Task: estimate the result of a mean-field microkinetic model on rev-vdW-DF2 (worse than guessing on published processes) for two-step thermal ALD of W on W(110), with a WBr5 dose followed by a 1,3-cyclohexadiene dose (doses: 10 Pa for 2 s then 100 Pa for 10 s, with 5 s purges, chd: 1,3-cyclohexadiene) (remark: this model missed its lab check; no growth of W; that may be false, as this functional puts deposition too far uphill).
Answer: net growth per cycle (GPC) of W at 100 °C 0.00 atoms/nm², net growth per cycle (GPC) of W at 200 °C 0.00 atoms/nm², net growth per cycle (GPC) of W at 300 °C 0.00 atoms/nm² and net growth per cycle (GPC) of W at 400 °C 0.00 atoms/nm²